Li₈GeO₃N₂ in #119
functional: r²SCAN
shear modulus G: 88 GPa
elastic modulus (E): 206 GPa

Sc₂HfN in #12
functional: r²SCAN
ρ_calc: 6.74 g cm⁻³
formation energy with respect to competing phases: 17 meV/atom
crystal binding energy relative to isolated atoms: 5.89 eV atom⁻¹
DOS at the Fermi level: 0.46 per eV per atom

Cd₄O(OH)₃Cl₃ in #12
functional: HSE06
computed bandgap: 1.90 eV

V₂O₃ in #70
functional: r²SCAN
bulk modulus K: 147 GPa
experimental value: V2O3 (α-Al2O3 type (trigonal), R-3c): bulk modulus 165.79 GPa (single crystal, 273 K, isothermal, Hill average, ultrasonic pulse)

Rh₃PtIn₂Sb₂ in #6
functional: r2SCAN+rVV10
total magnetic moment per atom: 0.00 Bohr magnetons per atom

NiPd6Se4 in P21212
functional: anisotropic Eliashberg theory in PBEsol
superconducting transition temperature from anisotropic Eliashberg theory: 0.2 K

Ba₂Ru in #164, double counting: fixed, bands: r2scan, kelvin: 600
functional: r2SCAN+DMFT at 600 K with a fixed double counting, paramagnetic
band gap of the paramagnetic state from DMFT: 0.0 eV
correlation-induced mass enhancement calculated with DMFT: 1.04
largest screened local moment along one axis from paramagnetic DMFT: 0.12 μB
maximum instantaneous local moment along a single axis (DMFT): 1.13 μB

Li₃Mg₂Mo₃O₈ in #199
functional: r2SCAN+U
total magnetic moment per atom: 0.00 Bohr magnetons per atom